Simulation summary

Crystal  System  Functional  Remark  Result
substrate-free ZrO2 film with a thickness of 5 cation layers, cut parallel to the (111) plane of the polar Pca21 crystal  polar direction c, strained -3% along both in-plane directions, compensating ions added per 43 Å² cell: 1 OH⁻ on the positive side, 1 H⁺ on the negative side  PBEsol on r2SCAN+rVV10 geometries  not checked against measurements  γ_surf (mean of both faces, relative to the equally strained crystal and free H2O at 0 K) 0.8 J/m^2; energy relative to the bulk monoclinic (P21/c) phase without strain and free H2O at 0 K 315.9 meV per cation; energy of the corresponding bulk at the same strain with respect to unstrained monoclinic (P21/c) bulk 114.4 meV per cation
adsorbed AlCp(N(CH3)2)2 on the Al–Sc-terminated (111) surface of Al3Sc  -  rev-vdW-DF2  -  change in zero-point energy upon adsorption 0.03 eV; ΔΦ_ads at an area of 2.03 nm² per adsorbate -0.59 eV; upper end of the adsorbate's harmonic vibrational spectrum 3148 cm-1